DFT results

HSE06 run on InPd3Ca2 (R-3m, #166) finished: average DOS within approximately ±0.2 eV of the Fermi level = 0.376 states/eV per atom
optB88-vdW run on SnZrHf (I4mm, #107), on the lattice of HfNbSn finished: average DOS within approximately ±0.2 eV of the Fermi level = 0.627 states/eV per atom, average electron speed at the Fermi level = 2.932 10⁵ m/s
PBEsol run on Cu4SSeTe2 (P3m1), +3% biaxial strain in the (10-10) plane finished: average DOS within approximately ±0.2 eV of the Fermi level = 0.702 states/eV per atom, E_strain = 6.598 meV/atom, half-trace of the in-plane stress tensor (compression negative) = 1.666 GPa
optB88-vdW run on Ni5Au (P4/mmm) finished: average DOS within approximately ±0.2 eV of the Fermi level = 1.591 states/eV per atom, spin polarisation near the Fermi level = -76.18 %, maximum site-projected spin moment = 0.615 Bohr magnetons
LDA+U run on cerium dicarbide (CeC2) (I4/mmm, #139) finished: average DOS within approximately ±0.2 eV of the Fermi level = 1.439 states/eV per atom, average electron speed at the Fermi level = 1.830 10⁵ m/s
PBEsol run on Hf4InGa (C2/m) finished: average DOS within approximately ±0.2 eV of the Fermi level = 0.601 states/eV per atom
r²SCAN run on CoCuAl2 (P4/mmm) finished: average DOS within approximately ±0.2 eV of the Fermi level = 0.499 states/eV per atom, average electron speed at the Fermi level = 4.852 10⁵ m/s, isotropically averaged Drude plasma energy = 5.340 eV, Drude ħω_p (ab-plane component) = 5.771 eV, ħω_p,c = 4.349 eV, direction-averaged resistivity scaling figure of merit (ρ_0λ) = 9.138 10⁻¹⁶ Ω m²
TM run on Nb3TiC2Sn2 (P3m1, #156) finished: average DOS within approximately ±0.2 eV of the Fermi level = 0.519 states/eV per atom
TM run on V2TaSiC4 (P3m1, #156), -2% biaxial strain in the (10-10) plane finished: average DOS within approximately ±0.2 eV of the Fermi level = 0.584 states/eV per atom
PBEsol run on GaNiO3 (P6_3/mmc, #194) finished: average DOS within approximately ±0.2 eV of the Fermi level = 0.254 states/eV per atom, spin polarisation near the Fermi level = 99.15 %, maximum site-projected spin moment = 0.767 Bohr magnetons
HSE06 run on Al6Ag (C2/m, #12), on the lattice of CuAl6 finished: average DOS within approximately ±0.2 eV of the Fermi level = 0.333 states/eV per atom
r²SCAN run on molybdenum triboride (MoB3) (R-3m, #166), +1.6% biaxial strain in the (0001) plane finished: average DOS within approximately ±0.2 eV of the Fermi level = 0.115 states/eV per atom, E_strain = 8.770 meV/atom, half-trace of the in-plane stress tensor (compression negative) = 9.384 GPa
MS2 run on Pd3Ir (Pm-3m, #221) finished: average DOS within approximately ±0.2 eV of the Fermi level = 1.281 states/eV per atom, average electron speed at the Fermi level = 3.789 10⁵ m/s
SCAN run on Sc3Te2Se (P-3m1, #164), -4.5% uniaxial strain along [0001], other dimensions held finished: average DOS within approximately ±0.2 eV of the Fermi level = 0.655 states/eV per atom
r2SCAN+D3(BJ)-ATM run on HfTi2N3 (Immm, #71), on the lattice of Ti2NbN3 finished: average DOS within approximately ±0.2 eV of the Fermi level = 0.383 states/eV per atom
HSE06 run on Ga2Ni4TiY (P-6m2, #187), on the lattice of YScNi4Ga2 finished: average DOS within approximately ±0.2 eV of the Fermi level = 0.620 states/eV per atom